Computed values

Within rev-vdW-DF2//r2SCAN+rVV10, the reaction Zr* + 4 F* + 3 H2(g) → Zr vacancy + ZrH3F(g) + 3 HF(g) at a top Zr atom (originally bonded to 6 F; already out on the surface, 6.4 Å from its lattice site) on fluorinated m-ZrO<sub>2</sub>(-111) with 18.0 F/nm² (in a rebuilt form of the surface, 1.33 nm² cell) (remark: r2SCAN+rVV10 missed its lab check on which materials etch; the surface has many rebuilt forms, and lower ones may exist; the surface is metastable, as it has a lower form) is found to have an overall reaction energy, normalised to the number of atoms removed of 9.01 eV. Within RPBE//r2SCAN+rVV10, the reaction Ni* + 2 F* + 2 HNMe2(g) → Ni vacancy + Ni(NMe2)2(g) + 2 HF(g) at a top Ni atom (originally bonded to 5 F) on (110) NiF<sub>2</sub> surface (1.20 nm² cell) (remark: r2SCAN+rVV10 missed its lab check on which materials etch; its electronic state is in doubt) is found to have an overall reaction energy, normalised to the number of atoms removed of 2.98 eV. The reaction Ba* + 2 F* + C2H6(g) → Ba vacancy + BaF(C2H5)(g) + HF(g) at a top Ba atom (originally bonded to 7 F) on BaF2(111) (1.48 nm² cell) was studied in rev-vdW-DF2//r2SCAN+rVV10 (remark: r2SCAN+rVV10 missed its lab check on which materials etch), where its overall reaction energy, normalised to the number of atoms removed equals 8.37 eV. Within rev-vdW-DF2//r2SCAN+rVV10, the reaction Sn* + 4 F* + 4 H2(g) → Sn vacancy + SnH4(g) + 4 HF(g) at a top Sn atom (originally bonded to 6 F) on SnF4(001) (1.65 nm² cell) (remark: r2SCAN+rVV10 missed its lab check on which materials etch) is found to have an overall reaction energy, normalised to the number of atoms removed of 4.67 eV. The reaction Sc* + 3 F* + 2 N2H4(g) → Sc vacancy + ScF3(N2H4)2(g) at a top Sc atom (originally bonded to 5 F) on 5-fold site on the ScF<sub>3</sub>(100) surface (1.62 nm² cell) was studied in rev-vdW-DF2//r2SCAN+rVV10 (remark: not checked against measurements; includes a rearrangement of the surface; the vacancy's form may be peculiar to r2SCAN+rVV10), where its overall reaction energy, normalised to the number of atoms removed equals 2.54 eV. The reaction Ga* + 3 F* + 2 NH3(g) → Ga vacancy + GaF(NH2)2(g) + 2 HF(g) at a top Ga atom (originally bonded to 3 F and 2 O) on fluorinated β-Ga<sub>2</sub>O<sub>3</sub>(010), θ(F) = 11.6 nm⁻² (1.37 nm² cell) was studied in RPBE//r2SCAN+rVV10 (remark: r2SCAN+rVV10 missed its lab check on which materials etch; the surface is metastable, as it has a lower form), where its overall reaction energy, normalised to the number of atoms removed equals 3.01 eV. The reaction Zr* + 4 F* + 3 CH3COOH(g) → ZrF(CH3COO)3(g) + 3 HF(g) at the added Zr atom (originally bonded to 6 F) on β-ZrF4(100) with one added ZrF4 unit (1.54 nm² cell) was studied in RPBE//r2SCAN+rVV10 (remark: r2SCAN+rVV10 missed its lab check on which materials etch), where its overall reaction energy, normalised to the number of atoms removed equals 0.84 eV. Within r2SCAN+rVV10, the etch reaction LaCl3(s) + HCOOH(g) → LaCl2(HCOO)(g) + HCl(g) of bulk LaCl3 (P63/m) is found to have an overall reaction energy, normalised to the number of atoms removed of 3.26 eV. Within r2SCAN+rVV10, the reaction Sn* + 4 F* + 2 N2H4(g) → Sn vacancy + SnF4(N2H4)2(g) at a top Sn atom (originally bonded to 5 O and 1 F) on fluorinated (110)-oriented rutile SnO<sub>2</sub> with a surface fluorine concentration of 9.3 atoms nm⁻² (1.29 nm² cell) (remark: not checked against measurements; sensitive to the slab's thickness) is found to have an overall reaction energy, normalised to the number of atoms removed of 3.09 eV. Within rev-vdW-DF2//r2SCAN+rVV10, the reaction Cd* + 2 F* + C2H6(g) → Cd vacancy + CdF(C2H5)(g) + HF(g) at a top Cd atom (originally bonded to 7 F) on (111) CdF<sub>2</sub> surface (1.50 nm² cell) (remark: r2SCAN+rVV10 missed its lab check on which materials etch) is found to have an overall reaction energy, normalised to the number of atoms removed of 4.23 eV. Within r2SCAN+rVV10, the reaction Hf* + 4 F* + 4 SiBr4(g) → HfBr4(g) + 4 SiFBr3(g) at the added Hf atom (originally bonded to 6 F) on HfF<sub>4</sub>(100) surface with one added formula unit of HfF<sub>4</sub> (1.52 nm² cell) (remark: this method missed its lab check on which materials etch) is found to have an overall reaction energy, normalised to the number of atoms removed of 0.68 eV. Within rev-vdW-DF2//r2SCAN+rVV10, the reaction Hf* + 4 F* + DME(g) → Hf vacancy + HfF4(DME)(g) (DME = 1,2-dimethoxyethane) at a top Hf atom (originally bonded to 6 F) on (100) HfF<sub>4</sub> surface (1.52 nm² cell) (remark: not checked against measurements) is found to have an overall reaction energy, normalised to the number of atoms removed of 1.46 eV. Within RPBE//r2SCAN+rVV10, the etch reaction MnCl2(s) + H(Me2amd)(g) → MnCl(Me2amd)(g) + HCl(g) (Me2amd = N,N'-dimethylacetamidinate) of crystalline MnCl<sub>2</sub> (R-3m) (remark: only r2SCAN+rVV10 has a lab check's verdict) is found to have an overall reaction energy, normalised to the number of atoms removed of 1.36 eV. The reaction Al* + 3 F* + 3 Hacnac(g) → Al vacancy + Al(acnac)3(g) + 3 HF(g) (acnac = 4-iminopent-2-en-2-olate) at a top Al atom (originally bonded to 5 F) on α-AlF<sub>3</sub>(01-12) at its fivefold-coordinated site (1.92 nm² cell) was studied in rev-vdW-DF2//r2SCAN+rVV10 (remark: r2SCAN+rVV10 missed its lab check on which materials etch), where its overall reaction energy, normalised to the number of atoms removed equals 4.56 eV. The reaction Pb* + 2 F* + 2 HCOOH(g) → Pb vacancy + Pb(HCOO)2(g) + 2 HF(g) at a top Pb atom (originally bonded to 7 F) on PbF<sub>2</sub>(111) in the β phase (1.35 nm² cell) was studied in HSE06-D3(BJ)//r2SCAN+rVV10 (remark: r2SCAN+rVV10 missed its lab check on which materials etch; may include a rearrangement of the surface; the vacancy's form may be peculiar to r2SCAN+rVV10), where its overall reaction energy, normalised to the number of atoms removed equals 2.78 eV.